Simulation summary

LAK ΔSCF on r2SCAN geometries run on amorphous In-Ga-Zn oxide (In:Ga:Zn = 5:1:6), In atom (with a share of the trapped electrons; neighbours O at 2.06, 2.13, 2.25 and 2.27 Å; nearest metal Zn at 3.18 Å; 1.96 Å from the defect) at an O vacancy with one H 3.2 Å away (charge -1; as H on metal; the missing O was bonded to 1 In, 1 Ga and 1 Zn; the metals nearest to the vacant site are In at 1.7 Å, In at 2.0 Å, In at 2.3 Å, Zn at 2.3 Å and Zn at 3.7 Å) (remark: not checked against measurements; a learned potential made the glass; the structure isn't a minimum in HSE06; metals trap two of the electrons, and in HSE06 such forms are almost never as stable as charge +1; without the cell's charged background, about 0.2 eV higher per unit of positive charge) finished: EB(In 3d) − ⟨EB(In 3d, defect-free film)⟩ = -0.40 eV
LAK ΔSCF on r2SCAN geometries run on amorphous In-Ga oxide (In:Ga = 3:1), In atom (with a share of the trapped electrons; neighbours O at 2.14, 2.19, 2.22 and 2.32 Å; nearest metal In at 2.96 Å; 2.68 Å from the defect) at interstitial H (charge -1; as a hydroxyl; nearest metals Ga at 2.4 Å, In at 2.6 Å, In at 2.7 Å, In at 2.8 Å and In at 2.9 Å) (remark: not checked against measurements; a learned potential made the glass; metals trap two of the electrons, and in HSE06 such forms are almost never as stable as charge +1; includes a lasting rearrangement of the glass; without the cell's charged background, about 0.2 eV higher per unit of positive charge) finished: EB(In 3d) − ⟨EB(In 3d, defect-free film)⟩ = -0.28 eV
LAK ΔSCF on r2SCAN geometries run on amorphous In-Ga-Zn-O (In:Ga:Zn = 2:1:3), In atom (with a share of the trapped electrons; neighbours O at 2.12, 2.28, 2.34, 2.38 and 2.43 Å; nearest metal Zn at 2.77 Å; 2.74 Å from the defect) at interstitial H (charge -1; as a hydroxyl; nearest metals Zn at 2.5 Å, In at 2.5 Å, Zn at 2.5 Å, Zn at 2.6 Å and In at 2.7 Å) (remark: not checked against measurements; a learned potential made the glass; it may ionize in a larger cell; metals trap two of the electrons, and in HSE06 such forms are almost never as stable as charge +1; without the cell's charged background, about 0.2 eV higher per unit of positive charge) finished: EB(In 3d) − ⟨EB(In 3d, defect-free film)⟩ = -0.85 eV
LAK ΔSCF on r2SCAN geometries run on amorphous In-Ga-Zn-O (In:Ga:Zn = 3:1:2), In atom (with a share of the trapped electrons; neighbours O at 2.20, 2.26, 2.28, 2.40 and 2.59 Å; nearest metal In at 2.90 Å; 2.02 Å from the defect) at an O vacancy (charge 0; the missing O was bonded to 4 In; nearest metals In at 2.0 Å, In at 2.1 Å, In at 2.2 Å, In at 2.6 Å and Ga at 3.5 Å) (remark: not checked against measurements; a learned potential made the glass; includes a lasting rearrangement of the glass) finished: EB(In 3d) − ⟨EB(In 3d, defect-free film)⟩ = -0.16 eV
LAK ΔSCF on r2SCAN geometries run on non-crystalline In-Zn oxide of metal composition In:Zn = 2:1, In atom (neighbours O at 2.15, 2.19, 2.20 and 2.20 Å; H at 1.74 Å; nearest metal Zn at 3.08 Å; 1.74 Å from the defect) at an O vacancy with one H 3.7 Å away (charge -1; as H on metal; the missing O was bonded to 1 In and 2 Zn; the metals nearest to the vacant site are Zn at 1.7 Å, In at 1.8 Å, Zn at 1.8 Å, Zn at 3.0 Å and In at 3.4 Å) (remark: not checked against measurements; a learned potential made the glass; it may ionize in a larger cell; metals trap two of the electrons, and in HSE06 such forms are almost never as stable as charge +1; without the cell's charged background, about 0.2 eV higher per unit of positive charge) finished: EB(In 3d) − ⟨EB(In 3d, defect-free film)⟩ = 0.04 eV
HSE06 ΔSCF on r2SCAN geometries run on InP, Vac_P-C_P complex, charge 0, atom: In with 1 C at 2.18 Å and 2 P at 2.55 to 2.56 Å, 2.2 Å from the defect (remark: such values missed their lab check, which had only other elements; one k-point can split like atoms by about 0.3 eV) finished: In 3d core-electron binding energy shift (ΔCEBE) relative to the pristine lattice = 0.30 eV
HSE06 ΔSCF on r2SCAN geometries run on amorphous In-Ga-Zn-O (In:Ga:Zn = 2:1:2), In atom (neighbours O at 1.99, 2.02, 2.15 and 2.18 Å; nearest metal Zn at 3.09 Å; 1.69 Å from the defect) at an O vacancy (charge +2; the missing O was bonded to 2 In and 1 Zn; nearest metals In at 1.7 Å, In at 2.4 Å, Zn at 2.8 Å, Ga at 3.1 Å and Zn at 3.5 Å) (remark: not checked against measurements; a learned potential made the glass; without the cell's charged background, about 0.2 eV higher per unit of positive charge) finished: EB(In 3d) − ⟨EB(In 3d, defect-free film)⟩ = 0.49 eV
LAK ΔSCF on r2SCAN geometries run on amorphous In-Ga-Zn-O (In:Ga:Zn = 10:1:1), In atom (with a share of the trapped electrons; neighbours O at 2.09, 2.10, 2.10 and 2.32 Å; nearest metal In at 3.02 Å; 2.13 Å from the defect) at an O vacancy holding one H (charge -1; as H on metal; the missing O was bonded to 2 In and 1 Ga; nearest metals In at 1.6 Å, In at 2.1 Å, Ga at 2.4 Å, Zn at 3.6 Å and In at 3.9 Å) (remark: not checked against measurements; a learned potential made the glass; it may ionize in a larger cell; metals trap two of the electrons, and in HSE06 such forms are almost never as stable as charge +1; without the cell's charged background, about 0.2 eV higher per unit of positive charge) finished: EB(In 3d) − ⟨EB(In 3d, defect-free film)⟩ = -0.36 eV
r2SCAN ΔSCF run on non-crystalline In-Ga oxide of metal composition In:Ga = 2:1, In atom (neighbours O at 2.11, 2.20, 2.38, 2.39, 2.48 and 2.60 Å; H at 1.75 Å; nearest metal In at 3.06 Å; 1.75 Å from the defect) at interstitial H (charge -1; as H on metal; nearest metals In at 1.7 Å, Ga at 2.6 Å, In at 2.8 Å, In at 3.0 Å and In at 3.4 Å) (remark: not checked against measurements; a learned potential made the glass; usually not the lowest form at this charge; includes a lasting rearrangement of the glass; without the cell's charged background, about 0.2 eV higher per unit of positive charge) finished: EB(In 3d) − ⟨EB(In 3d, defect-free film)⟩ = 0.06 eV